Formula, Space group, System, Theory, Result
NbAl3, I4/mmm, -, revTPSS, average DOS within approximately ±0.2 eV of the Fermi level 0.350 states/eV per atom
HfNbCN, P4/mmm, on the lattice of TiNbCN, MS2, average DOS within approximately ±0.2 eV of the Fermi level 0.307 states/eV per atom; mean magnitude of the group velocity on the Fermi surface 8.935 10⁵ m/s